Calculated properties

- amorphous In-Ga-Zn-O (In:Ga:Zn = 5:1:6), O atom (bonded to 1 In, 1 Ga and 1 Zn at 1.82 to 2.10 Å), undefected host, quenched structure no. 6: HSE06 on r2SCAN geometries (remark: such values missed their lab check; a learned potential made the glass) quadrupole coupling C_Q of ¹⁷O 5.49 MHz
- SiH$_2$Cl$_2$ on fluorine-treated MgO(111), bridging F density 13.1 nm⁻², adsorbed without dissociation, 1.09/nm²: r2SCAN+rVV10 net Bader charge on the adsorbate 0.02 e, vacuum level shift on adsorption -0.12 eV
- TiN/o-ZrO$_2$/TiN stack in short circuit ((001)-oriented Pca2_1 film, Ti-terminated (111) electrodes), 8 cation planes thick, rock-salt TiN strained to fit the film, abrupt single-domain model, polarization counted from cubic fluorite, with 1/2 H added for each outermost cation at its top interface, polarized away from the top interface, at the interface that the polarization points toward: r2SCAN+rVV10 (remark: not checked against measurements; the film reconstructed here) areal density of contacts from the film's O to the electrode's Ti 22.5 per nm², shortest length of contacts from the film's O to the electrode's Ti 2.01 Å, mean length of contacts from the film's O to the electrode's Ti 2.15 Å, areal density of contacts from the film's Zr to the electrode's Ti 22.5 per nm², shortest length of contacts from the film's Zr to the electrode's Ti 2.74 Å, mean length of contacts from the film's Zr to the electrode's Ti 3.19 Å
- Si(100)-2×1 fully covered by F-Si-Si-F dimers, one impact of a neutral 50 eV Ar atom, incident at 75° from the normal, on a line that passes 0.63 Å from F 1.5 Å above the top and 1.83 Å from F 1.5 Å above the top, slab at 0 K, at the moment of the greatest force on the projectile: r2SCAN molecular dynamics (remark: one trajectory, not a mean) force on the projectile 37.3 eV/Å, distance from the projectile to the nearest F atom 1.41 Å, depth of the projectile (below the host's highest atom, negative above it) -2.50 Å, kinetic energy of the projectile 30.44 eV
- ordered Hf$_{0.5}$Zr$_{0.5}$O$_2$ in Pc, No. 7, silicon–magnesium defect pair (Si$_{Hf}$–Mg$_{Hf}$), polar orthorhombic phase, Hf and Zr in alternate (001) planes, charge -1, spin 1/2, about C1 symmetry, nucleus: Mg with 6 O at 2.02 to 2.42 Å, part of the defect, 5.24 Å from the atom with the most spin: DD-PBE0 on HSE06 geometries (remark: this charge is never the stable one; the isotropic part lacks core polarization) isotropic ²⁵Mg hyperfine coupling a 0.07 MHz, axial ²⁵Mg hyperfine coupling b (A∥ = a + 2b) -0.04 MHz
- NH$_3$* + Cl* → NH$_2$* + HCl* reaction on η2-phase CuAl(001) (Al/Cu-terminated, b < c < a): r2SCAN+rVV10//rev-vdW-DF2 (remark: not checked against measurements) reaction energy (each species adsorbed separately) 1.49 eV
- beta-trisilicon tetranitride in P6$_3$/m, No. 176, titanium–carbon defect pair (Ti$_{Si}$–C$_{Si}$), charge +1, spin 1/2, about C1 symmetry, nucleus: N with 3 Si at 1.73 Å, 2.8 Å from the atom with the most spin: r2SCAN on HSE06 geometries quadrupole coupling eQVzz/h of ¹⁴N -2.21 MHz, net spin on the atom (in its Voronoi cell) 0.019 electrons
- amorphous In-Ga-Zn oxide (In:Ga:Zn = 1:1:2), Ga atom (neighbours O at 1.79, 1.85, 1.86 and 1.90 Å; nearest metal In at 2.99 Å; 2.53 Å from the defect) at interstitial H (charge +1; as a hydroxyl; nearest metals Ga at 2.5 Å, In at 2.7 Å, Zn at 2.7 Å, Zn at 2.7 Å and Zn at 2.9 Å): LAK on r2SCAN geometries (remark: such values missed their lab check; a learned potential made the glass) quadrupole coupling C_Q of ⁷¹Ga -24.5 MHz, field-gradient asymmetry η 0.63
- gaseous Ga(OAc)3, name: tris(acetato)gallium: binary-encounter-Bethe (BEB) theory on G0W0 levels//ωB97X-D3(BJ) (remark: not checked against measurements) total electron-impact ionization cross section at 100 eV 25.7 Å², total electron-impact ionization cross section at 200 eV 21.9 Å², total electron-impact ionization cross section at 500 eV 13.7 Å², total electron-impact ionization cross section at 1000 eV 8.57 Å²
- zincblende indium monophosphide, phosphorus–nitrogen defect pair (P$_{In}$–N$_{P}$), charge 0, C3v symmetry, local vibrational mode: the 7th highest of 7 found about its light atoms, shared by the defect's P and N, in a phonon gap: DFT-r2SCAN (remark: its lab check passed, but had no case like this; further local modes may be missing) harmonic wavenumber 205 cm-1, harmonic wavenumber (¹⁵N in place of ¹⁴N at the defect's N) 204 cm-1
- theta-aluminum(III) oxide, hydrogen–hafnium defect pair (H$_{i}$–Hf$_{Al}$), charge +1, spin 1/2, on the Al site with 6 O at a mean 1.93 Å, about Cs symmetry, nucleus: Al with 6 O at 1.82 to 2.02 Å, 4.09 Å from the atom with the most spin, mean of 2 alike: DFT-HSE06 (remark: this charge is never the stable one) quadrupole coupling eQVzz/h of ²⁷Al -4.57 MHz, field-gradient asymmetry η 0.23, net spin on the atom (in its Voronoi cell) 0.009 electrons, net s spin on the atom (in its PAW sphere) 0.005 electrons, net p spin on the atom (in its PAW sphere) 0.004 electrons, net d spin on the atom (in its PAW sphere) 0.001 electrons
- 4H-SiC in P63mc, N on C's site next to interstitial H, in its lowest form at each charge: DFT-r2SCAN (remark: the pair may not be bound; not checked against measurements) relaxation volume (charge +2, Fermi level at the valence band top) 0.2 Å³, relaxation volume (charge +2, Fermi level at the conduction band bottom) 0.9 Å³, slope of the formation energy with tensile biaxial strain in the (001) plane (charge +2, Fermi level at the valence band top) -70 meV/%, slope of the formation energy with tensile strain under uniaxial stress along [100] (charge +2, Fermi level at the valence band top, minimum over orientations) -67 meV/%, slope of the formation energy with tensile strain under uniaxial stress along [100] (charge +2, Fermi level at the valence band top, maximum over orientations) -6 meV/%